ScSiSe3 (R-3, #148), +4.5% biaxial strain in the (0001) plane, other dimensions held by r2SCANh -> theoretical Eg 2.2 eV